Computed values

CSZr2 MAX phase, neutral C vacancy, 32-atom supercell, referenced to the pure elements by rev-vdW-DF2 (remark: doubtful: it includes the strain energy of another functional's geometry) => formation energy 3.31 eV
Ag3H4LiPt2 (space group C2, #5) by DFT (PBEsol) => density 10.86 g/cm³, mean distance to the nearest neighbour 1.790 Å, lattice constant a 4.678 Å, lattice constant b 10.39 Å, lattice constant c 4.684 Å, β of the conventional cell 103.2 °